According to DFT-PBEsol, the (100) surface of Ta2Rh in I4/mcm (12.5 Å film) has a mean density of states in a window of roughly ±0.2 eV centred on E_F of 0.949 states/eV per atom.

According to DFT (LDA), the (1 0 0) surface of CuAg4 in Cmcm, orthorhombic (7.9 Å thin film) (remark: doubtful) has a mean density of states in a window of roughly ±0.2 eV centred on E_F of 0.241 states/eV per atom.

According to WC, In2NiDy in Cmcm, orthorhombic has a mean density of states in a window of roughly ±0.2 eV centred on E_F of 4.678 states/eV per atom, a spin polarisation near the Fermi level of -89.63 % and a largest local spin magnetic moment μ_spin of 4.702 Bohr magnetons.

At the DFT-PBEsol level, the (1 0 0) surface of SnCd4Se5 in I4/mmm, tetragonal (6.0 Å thin film) (remark: doubtful) shows a mean density of states in a window of roughly ±0.2 eV centred on E_F of 0.343 states/eV per atom.

According to DFT (r2SCAN), the (10-10) surface of In4Ag2PdBa in R-3m, rhombohedral (6.7 Å thin film) has a mean density of states in a window of roughly ±0.2 eV centred on E_F of 0.389 states/eV per atom.

At the DFT (LDA) level, the (001) surface of Nb4Au in C2/m (10.8 Å film) shows a mean density of states in a window of roughly ±0.2 eV centred on E_F of 1.096 states/eV per atom.

At the OFR2 level, AlCu3Ni in R3m, rhombohedral shows a mean density of states in a window of roughly ±0.2 eV centred on E_F of 0.535 states/eV per atom and a largest local spin magnetic moment μ_spin of 0.157 Bohr magnetons.

According to DFT (LDA), the (11-20) surface of GaTi4C2S in P-6m2, hexagonal (7.8 Å thin film) has a mean density of states in a window of roughly ±0.2 eV centred on E_F of 0.631 states/eV per atom.

At the MVS level, the (100) surface of Cr3Al4 in I4/mmm (7.5 Å film) (remark: doubtful) shows a mean density of states in a window of roughly ±0.2 eV centred on E_F of 0.400 states/eV per atom, a spin polarisation near the Fermi level of -17.23 % and a largest local spin magnetic moment μ_spin of 3.901 Bohr magnetons.

According to hybrid DFT (HSE06), the (10-10) surface of BiY4Mg3 in R-3m, rhombohedral (7.7 Å thin film) has a mean density of states in a window of roughly ±0.2 eV centred on E_F of 0.817 states/eV per atom.

At the rev-vdW-DF2 level, the (0 1 0) surface of AgPd5 in Cmmm, orthorhombic (11.7 Å thin film) shows a mean density of states in a window of roughly ±0.2 eV centred on E_F of 1.478 states/eV per atom.

According to BEEF-vdW, the (100) surface of ZrTaW2C4 in P21/m (11.9 Å film) has a mean density of states in a window of roughly ±0.2 eV centred on E_F of 0.476 states/eV per atom.

At the DFT-PBEsol level, the (11-20) surface of AuLaSi in P-6m2, hexagonal (6.5 Å thin film) shows a mean density of states in a window of roughly ±0.2 eV centred on E_F of 0.651 states/eV per atom.

At the DFT (LDA) level, the (0 0 1) surface of Co2Zr2Sc3 in C2/m, monoclinic (22.3 Å thin film) shows a mean density of states in a window of roughly ±0.2 eV centred on E_F of 1.252 states/eV per atom.

According to hybrid DFT (HSE06), the (010) surface of Mg2Y3Au3In in Amm2 (6.5 Å film) has a mean density of states in a window of roughly ±0.2 eV centred on E_F of 0.806 states/eV per atom.

According to DFT (r2SCAN), the (10-10) surface of Al4YMg in P-3m1, trigonal (9.5 Å thin film) has a mean density of states in a window of roughly ±0.2 eV centred on E_F of 0.523 states/eV per atom.

According to DFT (r2SCAN), a (010) film of Co5NiGa6 (about 12 Å thick ({110} on the underlying cubic axes), with Rh for the outermost Co) has a mean density of states in a window of roughly ±0.2 eV centred on E_F of 0.405 states/eV per atom.

According to SOGGA, the (110) surface of Au3InSb2 in I4/mmm (8.4 Å film) (remark: doubtful) has a mean density of states in a window of roughly ±0.2 eV centred on E_F of 0.428 states/eV per atom.

According to DFT (LDA), the (10-10) surface of AlZnNi4Zr2 in P-3m1, trigonal (10.5 Å thin film) has a mean density of states in a window of roughly ±0.2 eV centred on E_F of 0.649 states/eV per atom.

According to hybrid DFT (HSE06), the (1 1 0) surface of SnAg in I4/m, tetragonal (7.5 Å thin film) has a mean density of states in a window of roughly ±0.2 eV centred on E_F of 0.313 states/eV per atom.

According to vdW-DF-C09, the (1 1 0) surface of Al2CuRu in Fm-3m, cubic (6.3 Å thin film) has a mean density of states in a window of roughly ±0.2 eV centred on E_F of 0.442 states/eV per atom.

According to hybrid DFT (HSE06), the (11-20) surface of PdPt in P-6m2, hexagonal (4.1 Å thin film) (remark: doubtful) has a mean density of states in a window of roughly ±0.2 eV centred on E_F of 1.294 states/eV per atom.

According to OFR2, InNbTi2 in Fm-3m, cubic has a mean density of states in a window of roughly ±0.2 eV centred on E_F of 0.890 states/eV per atom and an average Fermi velocity of 3.539 10⁵ m/s.

According to DFT (r2SCAN), La2AsSe in P4/mmm has a mean density of states in a window of roughly ±0.2 eV centred on E_F of 0.382 states/eV per atom and an average Fermi velocity of 6.660 10⁵ m/s.

At the r²SCAN+SOC level, the (0 1 0) surface of MoTa in C2/m, monoclinic (9.0 Å thin film) shows a mean density of states in a window of roughly ±0.2 eV centred on E_F of 0.804 states/eV per atom.

At the DFT (r2SCAN) level, the (110) surface of Sc5RuAl4 in P4/mmm (4.7 Å film) shows a mean density of states in a window of roughly ±0.2 eV centred on E_F of 0.758 states/eV per atom.

At the DFT (LDA) level, a (10-10) slab of SnCo3Ta2 (roughly 13 angstroms thick, using the ordered phase's crystallographic axes, outermost cobalt atoms replaced by iridium) shows a mean density of states in a window of roughly ±0.2 eV centred on E_F of 1.227 states/eV per atom.

At the DFT-PBEsol level, the (100) surface of SrAu2Al2 in P4/nmm (6.7 Å film) (remark: doubtful) shows a mean density of states in a window of roughly ±0.2 eV centred on E_F of 0.547 states/eV per atom.

According to DFT (r2SCAN), a (10-10) film of YRhZn (about 12 Å thick (on the ordered crystal's own axes), with Pd for the outermost Rh) (remark: doubtful) has a mean density of states in a window of roughly ±0.2 eV centred on E_F of 0.493 states/eV per atom.

According to hybrid DFT (HSE06), the (1 1 0) surface of GaCoSc2 in Fm-3m, cubic (4.5 Å thin film) (remark: not the ground state) has a mean density of states in a window of roughly ±0.2 eV centred on E_F of 0.383 states/eV per atom, a spin polarisation near the Fermi level of -60.94 % and a largest local spin magnetic moment μ_spin of 1.535 Bohr magnetons.

At the OFR2 level, HgCd2O3 in R-3m, rhombohedral shows a mean density of states in a window of roughly ±0.2 eV centred on E_F of 0.117 states/eV per atom.

At the hybrid DFT (HSE06) level, the (001) surface of La2PdAs in Cmcm (8.7 Å film) shows a mean density of states in a window of roughly ±0.2 eV centred on E_F of 0.670 states/eV per atom.